According to r²SCAN, GaAl2As3 in #31 has a formation energy from the elements of -0.57 eV/atom.

According to LDA, neutral antisite selenium on the tellurium sublattice (site 4 of 5) in ordered Sb2Se0.5Te2.5 in #44 (supercell of 30 atoms) (remark: doubtful: the cells may differ in a second way, such as a distortion that only some of them made, so their differences needn't come from the stated change) has a density of states N(E) averaged over approximately EF ± 0.4 eV of 0.542 states/eV per atom.

At the HSEsol level, HfAuZn4 in #191 shows a density of states N(E) averaged over approximately EF ± 0.4 eV of 0.303 states/eV per atom.

At the r²SCAN level, the (110) surface of RbAuC2 in P4/mmm (6.3 Å film) shows an ionisation energy of 4.75 eV.

According to PBEsol, titanium replacing vanadium in CaV2O6 in #15 (sublattice concentration 1/8) has a cell spin magnetic moment of 1 Bohr magnetons and a largest single-site spin moment (m_max) of 0.455 Bohr magnetons.

At the PET-MAD-S 1.6 (machine-learned potential) level, Zr3TiV6Ir2 in #160 shows a formation energy from the elements of -0.39 eV/atom.

According to sX-LDA, the (001) facet of BaIn2Ir4Sn4 in #121 (9.6 Å thick film) has a calculated E_gap of 0.00 eV.

At the r²SCAN+D3(BJ) level, ScBi2SbTe6 in #6 shows a formation energy from the elements of -0.52 eV/atom.